{"formula": "Cu₂Mg₂Ca₃Sb₄", "sg": "P3̄m1", "xc": "r²SCAN+rVV10", "gap slope with pressure [meV/GPa]": -25.5, "computed gap slope with log volume [eV]": 1.30, "computed least direct gap slope with log volume [eV]": -1.51, "hydrostatic bulk modulus [GPa]": 50.9}
{"formula": "NiK₂As₂", "sg": "Cmcm", "xc": "r²SCAN+rVV10", "gap slope with pressure [meV/GPa]": 18.8, "computed gap slope with log volume [eV]": -0.50, "computed least direct gap slope with log volume [eV]": -0.53, "hydrostatic bulk modulus [GPa]": 26.4}
{"formula": "Tl2SnCl6", "sg": "Fm-3m", "xc": "r²SCAN+rVV10", "gap slope with pressure [meV/GPa]": -129, "computed gap slope with log volume [eV]": 2.95, "computed least direct gap slope with log volume [eV]": 1.44, "hydrostatic bulk modulus [GPa]": 22.9}
{"formula": "Y₆TeO₁₂", "sg": "R3̄", "xc": "r2SCAN", "gap slope with pressure [meV/GPa]": 19.3, "computed gap slope with log volume [eV]": -2.97, "computed least direct gap slope with log volume [eV]": -3.29, "hydrostatic bulk modulus [GPa]": 154}
{"formula": "HfAg₂TeO₆", "sg": "Fm3̄m", "xc": "r2SCAN", "gap slope with pressure [meV/GPa]": 21.9, "computed gap slope with log volume [eV]": -4.23, "computed least direct gap slope with log volume [eV]": -5.54, "hydrostatic bulk modulus [GPa]": 193}
{"formula": "γ-Y₂Si₂O₇", "xc": "r2SCAN", "gap slope with pressure [meV/GPa]": 29.3, "computed gap slope with log volume [eV]": -4.15, "computed least direct gap slope with log volume [eV]": -4.20, "hydrostatic bulk modulus [GPa]": 142, "expt.": "bulk modulus = 112 GPa (γ, ceramic)"}
{"formula": "Mg2AlTaN4", "sg": "Pmn21", "xc": "r2SCAN", "gap slope with pressure [meV/GPa]": 15.9, "computed gap slope with log volume [eV]": -2.36, "computed least direct gap slope with log volume [eV]": -2.43, "hydrostatic bulk modulus [GPa]": 148}
{"formula": "TiSmO₃Cl", "sg": "C2/m", "xc": "r2SCAN", "remark": "4f levels left out", "gap slope with pressure [meV/GPa]": 16.5, "computed gap slope with log volume [eV]": -1.56, "computed least direct gap slope with log volume [eV]": -1.43, "hydrostatic bulk modulus [GPa]": 94.5}
{"formula": "Ba₄OI₆", "sg": "P6₃mc", "xc": "r²SCAN+rVV10", "gap slope with pressure [meV/GPa]": -19.1, "computed gap slope with log volume [eV]": 0.49, "computed least direct gap slope with log volume [eV]": 0.40, "hydrostatic bulk modulus [GPa]": 25.8}
{"formula": "C₁₄H₁₀Br₂Cu₂N₄", "sg": "C2/c", "xc": "r²SCAN+rVV10", "gap slope with pressure [meV/GPa]": -77.7, "computed gap slope with log volume [eV]": 0.70, "computed least direct gap slope with log volume [eV]": 0.70, "hydrostatic bulk modulus [GPa]": 9.1}
{"formula": "DyCsSiS₄", "sg": "P2₁2₁2₁", "xc": "r²SCAN+rVV10", "remark": "4f levels left out", "gap slope with pressure [meV/GPa]": -33.4, "computed gap slope with log volume [eV]": 0.95, "computed least direct gap slope with log volume [eV]": 1.00, "hydrostatic bulk modulus [GPa]": 28.4}
{"formula": "CaSrS₂", "sg": "P4/mmm", "xc": "r²SCAN+rVV10", "gap slope with pressure [meV/GPa]": -37.6, "computed gap slope with log volume [eV]": 2.19, "computed least direct gap slope with log volume [eV]": 2.19, "hydrostatic bulk modulus [GPa]": 58.2}
{"formula": "Cd₅SeS₄", "sg": "R3m", "xc": "r²SCAN+rVV10", "gap slope with pressure [meV/GPa]": 33.2, "computed gap slope with log volume [eV]": -2.03, "computed least direct gap slope with log volume [eV]": -2.03, "hydrostatic bulk modulus [GPa]": 61.0}
{"formula": "PtNiZnO₄", "sg": "Imma", "xc": "r²SCAN+U", "gap slope with pressure [meV/GPa]": 3.1, "computed gap slope with log volume [eV]": -0.55, "computed least direct gap slope with log volume [eV]": -0.30, "log moment slope with log volume": -0.02, "hydrostatic bulk modulus [GPa]": 175}
{"formula": "LaVP₂O₈", "sg": "C2", "xc": "r²SCAN+U", "gap slope with pressure [meV/GPa]": 6.9, "computed gap slope with log volume [eV]": -0.59, "computed least direct gap slope with log volume [eV]": -0.60, "log moment slope with log volume": 0.06, "hydrostatic bulk modulus [GPa]": 86.0}
{"formula": "K₃PrP₂O₈", "sg": "P2₁/m", "xc": "r2SCAN", "remark": "4f levels left out", "gap slope with pressure [meV/GPa]": 35.8, "computed gap slope with log volume [eV]": -1.99, "computed least direct gap slope with log volume [eV]": -1.96, "hydrostatic bulk modulus [GPa]": 55.7}
{"formula": "Ga₂TeSe₂", "sg": "I4₁md", "xc": "r²SCAN+rVV10", "gap slope with pressure [meV/GPa]": -73.8, "computed gap slope with log volume [eV]": 2.05, "computed least direct gap slope with log volume [eV]": 0.63, "hydrostatic bulk modulus [GPa]": 27.8}
{"formula": "C₁₁H₆O₄", "sg": "P1̄", "xc": "r²SCAN+rVV10", "gap slope with pressure [meV/GPa]": -80.6, "computed gap slope with log volume [eV]": 1.16, "computed least direct gap slope with log volume [eV]": 0.82, "hydrostatic bulk modulus [GPa]": 14.5}
{"formula": "SrGe₂S₅", "sg": "Fd3̄m", "xc": "r²SCAN+rVV10", "gap slope with pressure [meV/GPa]": -52.0, "computed gap slope with log volume [eV]": 1.95, "computed least direct gap slope with log volume [eV]": 1.95, "hydrostatic bulk modulus [GPa]": 37.5}
{"formula": "Nb₄SrO₁₁", "sg": "P6₃22", "xc": "r2SCAN", "gap slope with pressure [meV/GPa]": 19.2, "computed gap slope with log volume [eV]": -3.34, "computed least direct gap slope with log volume [eV]": -3.32, "hydrostatic bulk modulus [GPa]": 173}
{"formula": "YSc₃B₄O₁₂", "sg": "P1̄", "xc": "r2SCAN", "gap slope with pressure [meV/GPa]": 29.1, "computed gap slope with log volume [eV]": -4.71, "hydrostatic bulk modulus [GPa]": 162}
{"formula": "stannite SnCdCu₂S₄", "xc": "r2SCAN", "gap slope with pressure [meV/GPa]": 33.3, "computed gap slope with log volume [eV]": -2.40, "computed least direct gap slope with log volume [eV]": -2.40, "hydrostatic bulk modulus [GPa]": 72.0}
{"formula": "AgZnGaTe3", "sg": "Cm", "xc": "r²SCAN+rVV10", "gap slope with pressure [meV/GPa]": 63.2, "computed gap slope with log volume [eV]": -3.15, "computed least direct gap slope with log volume [eV]": -3.07, "hydrostatic bulk modulus [GPa]": 49.8}
{"formula": "Mo₄Gd₄O₁₁", "sg": "Pbam", "xc": "r²SCAN+U", "gap slope with pressure [meV/GPa]": -6.2, "computed gap slope with log volume [eV]": 0.81, "log moment slope with log volume": 0.38, "hydrostatic bulk modulus [GPa]": 132}
{"formula": "BaP₂F₁₂", "sg": "P4̄m2", "xc": "r²SCAN+rVV10", "gap slope with pressure [meV/GPa]": 110, "computed gap slope with log volume [eV]": -1.92, "computed least direct gap slope with log volume [eV]": -1.95, "hydrostatic bulk modulus [GPa]": 17.4}
{"formula": "TiSn2O4", "sg": "P42/mbc", "xc": "r2SCAN", "gap slope with pressure [meV/GPa]": -36.6, "computed gap slope with log volume [eV]": 2.68, "computed least direct gap slope with log volume [eV]": 2.74, "hydrostatic bulk modulus [GPa]": 73.4}
{"formula": "EuK₂GeSe₅", "sg": "P2₁/c", "xc": "r²SCAN+rVV10", "gap slope with pressure [meV/GPa]": 42.2, "computed gap slope with log volume [eV]": -1.19, "computed least direct gap slope with log volume [eV]": -1.21, "log moment slope with log volume": 0.00, "hydrostatic bulk modulus [GPa]": 28.3}
{"formula": "PtBaSeO₆", "sg": "P312", "xc": "r2SCAN", "gap slope with pressure [meV/GPa]": 32.1, "computed gap slope with log volume [eV]": -3.42, "computed least direct gap slope with log volume [eV]": -3.70, "hydrostatic bulk modulus [GPa]": 106}
{"formula": "ZrY₂CaO₆", "sg": "R3", "xc": "r2SCAN", "gap slope with pressure [meV/GPa]": 9.7, "computed gap slope with log volume [eV]": -1.32, "hydrostatic bulk modulus [GPa]": 136}
{"formula": "Ga₂MgTeSe₃", "sg": "P1", "xc": "r²SCAN+rVV10", "gap slope with pressure [meV/GPa]": 73.4, "computed gap slope with log volume [eV]": -2.76, "computed least direct gap slope with log volume [eV]": -2.76, "hydrostatic bulk modulus [GPa]": 37.6}
{"formula": "2H-MoSe₂", "xc": "r²SCAN+rVV10", "gap slope with pressure [meV/GPa]": -89.9, "computed gap slope with log volume [eV]": 3.48, "computed least direct gap slope with log volume [eV]": -0.68, "hydrostatic bulk modulus [GPa]": 38.7, "expt.": "bulk modulus = 45.7 GPa"}
{"formula": "SrCoP₂O₈", "sg": "P1̄", "xc": "r²SCAN+U", "gap slope with pressure [meV/GPa]": 33.6, "computed gap slope with log volume [eV]": -1.09, "computed least direct gap slope with log volume [eV]": -1.66, "log moment slope with log volume": 0.72, "hydrostatic bulk modulus [GPa]": 32.6}